[LDA] 1T-SnSSe, free-standing 2D crystal, N = 3 layers: hole effective mass (harmonic mean over directions) = 0.442 m₀
[PBE+D3(BJ)] Cs₂SiAsP (Ima2, #46): hole effective mass (harmonic mean over directions) = 0.662 m₀